Calculated properties

crystal  case  functional  remark  A_iso(¹¹⁵In) [MHz]  ¹¹⁵In hyperfine coupling tensor principal component (smallest in magnitude) [MHz]  principal ¹¹⁵In hyperfine coupling constant of intermediate magnitude [MHz]  ¹¹⁵In A-tensor principal value (largest by absolute value) [MHz]
InGaZnO4 with an amorphous structure  In atom (neighbours O at 2.13, 2.16, 2.17, 2.23, 2.26 and 2.36 Å; nearest metal Zn at 3.14 Å; 3.94 Å from the defect) at an O vacancy (charge +1; the missing O was bonded to 2 Ga and 1 Zn; nearest metals Ga at 1.7 Å, Ga at 1.8 Å, Zn at 2.0 Å, In at 3.7 Å and Zn at 3.8 Å)  r²SCAN  not checked against measurements; a learned potential made the glass; this method's Ga and In couplings were 30 to 70% too small in two measured radicals; the isotropic part lacks core polarization; this form is never the stable one in HSE06  279  270  272  296